Calculated properties

DFT (r2SCAN) gives Ru3Ta4V [P4/mmm, no. 123] an interband ε2 (3 eV) of 23 and an interband ε2 (5 eV) of 16.

DFT (r2SCAN) predicts that Ca3Cu3Ge [C2/m, no. 12] has an interband ε2 (0.5 eV) of 72, an interband ε2 (0.75 eV) of 41, an interband ε2 (1 eV) of 30, an interband ε2 (1.25 eV) of 21, an interband ε2 (1.5 eV) of 16 and an interband ε2 (2 eV) of 12.

DFT (r2SCAN) predicts that Pd2Zn3Zr2 [C2/m, no. 12] has an interband ε2 (3 eV) of 11 and an interband ε2 (5 eV) of 9.7.

r²SCAN+rVV10 gives Ba4La3Te8Y [R-3m, no. 166] an interband ε2 (0.5 eV) of 6.5, an interband ε2 (0.75 eV) of 2.4, an interband ε2 (1 eV) of 1.1, an interband ε2 (1.25 eV) of 1.4, an interband ε2 (1.5 eV) of 1.9 and an interband ε2 (2 eV) of 1.3.

DFT (r2SCAN) predicts that Al5Mg4 [P6_3/mmc, no. 194] has an interband ε2 (0.5 eV) of 83, an interband ε2 (0.75 eV) of 86, an interband ε2 (1 eV) of 65, an interband ε2 (1.25 eV) of 50, an interband ε2 (1.5 eV) of 46 and an interband ε2 (2 eV) of 28.

DFT (r2SCAN) predicts that Au4InGa2 [R-3m] has an interband ε2 (3 eV) of 4.4 and an interband ε2 (5 eV) of 3.8.

DFT (r2SCAN) gives CuFeMn2N [P4/mmm, no. 123] an interband ε2 (3 eV) of 13 and an interband ε2 (5 eV) of 8.5.

DFT (r2SCAN) gives CuGaGe2La [I-4m2, no. 119] an interband ε2 (0.5 eV) of 48, an interband ε2 (0.75 eV) of 36, an interband ε2 (1 eV) of 28, an interband ε2 (1.25 eV) of 25, an interband ε2 (1.5 eV) of 23 and an interband ε2 (2 eV) of 23.

DFT (r2SCAN) gives BaPd2SnSb [P4/nmm] an interband ε2 (0.5 eV) of 55, an interband ε2 (0.75 eV) of 33, an interband ε2 (1 eV) of 24, an interband ε2 (1.25 eV) of 18, an interband ε2 (1.5 eV) of 16 and an interband ε2 (2 eV) of 8.2.

DFT (r2SCAN) predicts that MgNi8 [I4/mmm, no. 139] has an interband ε2 (0.5 eV) of 100, an interband ε2 (0.75 eV) of 43, an interband ε2 (1 eV) of 39, an interband ε2 (1.25 eV) of 34, an interband ε2 (1.5 eV) of 29 and an interband ε2 (2 eV) of 20.

DFT (r2SCAN) predicts that Ga4Ru5V [P4/mmm, no. 123] has an interband ε2 (0.5 eV) of 53, an interband ε2 (0.75 eV) of 40, an interband ε2 (1 eV) of 27, an interband ε2 (1.25 eV) of 17, an interband ε2 (1.5 eV) of 18 and an interband ε2 (2 eV) of 18.

DFT (r2SCAN) gives Ir2Pt4Rh3 [C2/m, no. 12] an interband ε2 (0.5 eV) of 213, an interband ε2 (0.75 eV) of 96, an interband ε2 (1 eV) of 64, an interband ε2 (1.25 eV) of 47, an interband ε2 (1.5 eV) of 39 and an interband ε2 (2 eV) of 29.

DFT (r2SCAN) gives Pd6Sb2Sc [C2/m, no. 12] an interband ε2 (3 eV) of 12 and an interband ε2 (5 eV) of 7.8.

DFT (r2SCAN) predicts that AlCoRh2 [P4/mmm, no. 123] has an interband ε2 (3 eV) of 17 and an interband ε2 (5 eV) of 5.6.

DFT (r2SCAN) predicts that Sc3Ni6In2 [Im-3m] has an interband ε2 (3 eV) of 9.7 and an interband ε2 (5 eV) of 6.3.

r²SCAN+rVV10 predicts that KSe3Ta [P6_3mc, no. 186] has an interband ε2 (3 eV) of 3.8 and an interband ε2 (5 eV) of 5.4.

DFT (r2SCAN) predicts that GaSnV4 [P4/mmm, no. 123] has an interband ε2 (3 eV) of 25 and an interband ε2 (5 eV) of 9.7.

DFT (r2SCAN) gives YCuAgAl [F-43m] an interband ε2 (3 eV) of 11 and an interband ε2 (5 eV) of 7.4.

DFT (r2SCAN) gives Ga2MgMn [P4/mmm, no. 123] an interband ε2 (0.5 eV) of 63, an interband ε2 (0.75 eV) of 49, an interband ε2 (1 eV) of 55, an interband ε2 (1.25 eV) of 45, an interband ε2 (1.5 eV) of 38 and an interband ε2 (2 eV) of 31.

DFT (r2SCAN) gives Sr2Rh2Si [C2/c] an interband ε2 (0.5 eV) of 41, an interband ε2 (0.75 eV) of 25, an interband ε2 (1 eV) of 22, an interband ε2 (1.25 eV) of 21, an interband ε2 (1.5 eV) of 17 and an interband ε2 (2 eV) of 17.

DFT (r2SCAN) predicts that AuSn [Pnma, no. 62] has an interband ε2 (0.5 eV) of 115, an interband ε2 (0.75 eV) of 52, an interband ε2 (1 eV) of 32, an interband ε2 (1.25 eV) of 30, an interband ε2 (1.5 eV) of 29 and an interband ε2 (2 eV) of 26.

DFT (r2SCAN) gives AsHf3N [Cmcm, no. 63] an interband ε2 (3 eV) of 12 and an interband ε2 (5 eV) of 9.1.

DFT (r2SCAN) gives Al4AuCa2Pd3 [P-4m2, no. 115] an interband ε2 (3 eV) of 4.3 and an interband ε2 (5 eV) of 5.3.

DFT (r2SCAN) gives La3Pt2AgIn3 [P-62m] an interband ε2 (3 eV) of 12 and an interband ε2 (5 eV) of 6.6.

r²SCAN+rVV10 gives Br2HPa [R3m, no. 160] an interband ε2 (0.5 eV) of 8.8, an interband ε2 (0.75 eV) of 8.8, an interband ε2 (1 eV) of 14, an interband ε2 (1.25 eV) of 7.1, an interband ε2 (1.5 eV) of 2.2 and an interband ε2 (2 eV) of 1.2.

DFT (r2SCAN) predicts that Al3CuNi2Zr3 [P-62m, no. 189] has an interband ε2 (0.5 eV) of 31, an interband ε2 (0.75 eV) of 44, an interband ε2 (1 eV) of 34, an interband ε2 (1.25 eV) of 38, an interband ε2 (1.5 eV) of 31 and an interband ε2 (2 eV) of 29.

DFT (r2SCAN) predicts that La2IrGe3 [P6/mmm] has an interband ε2 (0.5 eV) of 31, an interband ε2 (0.75 eV) of 34, an interband ε2 (1 eV) of 20, an interband ε2 (1.25 eV) of 17, an interband ε2 (1.5 eV) of 25 and an interband ε2 (2 eV) of 20.

DFT (r2SCAN) predicts that InMgZnZr [Pmmm, no. 47] has an interband ε2 (0.5 eV) of 27, an interband ε2 (0.75 eV) of 25, an interband ε2 (1 eV) of 20, an interband ε2 (1.25 eV) of 18, an interband ε2 (1.5 eV) of 17 and an interband ε2 (2 eV) of 17.

DFT (r2SCAN) predicts that Au4CuIn2La [R-3m, no. 166] has an interband ε2 (3 eV) of 9.3 and an interband ε2 (5 eV) of 6.1.

r²SCAN+rVV10 gives AsCu2Te4 [P-42m, no. 111] an interband ε2 (3 eV) of 7.5 and an interband ε2 (5 eV) of 8.6.

DFT (r2SCAN) predicts that In2OSr6 [Fm-3m, no. 225] has an interband ε2 (0.5 eV) of 8.1, an interband ε2 (0.75 eV) of 4.8, an interband ε2 (1 eV) of 8.1, an interband ε2 (1.25 eV) of 16, an interband ε2 (1.5 eV) of 23 and an interband ε2 (2 eV) of 13.

DFT (r2SCAN) gives Mn3Nb4Ru [Pmmm, no. 47] an interband ε2 (3 eV) of 28 and an interband ε2 (5 eV) of 18.